DFT (r2SCAN) gives Ta$_2$Fe$_3$Ge (P6$_3$/mmc, No. 194) a net spin moment of 0.0 μB per atom. r²SCAN+rVV10 predicts that TlBi (P2$_1$/m, No. 11) has a net spin moment of 0.0 μB per atom. DFT (r2SCAN) predicts that Fe$_2$Co$_5$Ni$_5$ (C2/m, No. 12) has a net spin moment of 1.5 μB per atom. r²SCAN+rVV10 predicts that orthorhombic silicon(IV) sulfide has a net spin moment of 0.0 μB per atom. DFT (r2SCAN) predicts that La2Hg3O6 (R-3c) has a net spin moment of 0.0 μB per atom. r²SCAN+rVV10 predicts that BiZr2O2 (P-3m1) has a net spin moment of 0.0 μB per atom. DFT (r2SCAN) predicts that TaMnPt$_2$ (P4/mmm, No. 123) has a net spin moment of 0.0 μB per atom. DFT (r2SCAN) gives Li$_3$Cu$_7$P$_4$ (C2/m, No. 12) a net spin moment of 0.0 μB per atom.